1. non-crystalline Ta2O5, one Ne atom: PBE0-D3(BJ) on r²SCAN+rVV10 geometries (remark: not checked against measurements; a learned potential made the glass; in some cells the top is approximate, as no saddle converged, or the barrier is only a lower bound for its path) activation energy for permeation, from the gas phase to the top of the easiest path through the glass (median of 5 cells) 1.48 eV, median Ea for diffusion (highest transition state on the easiest route through the glass vs. the most stable site, n = 5 cells) 1.46 eV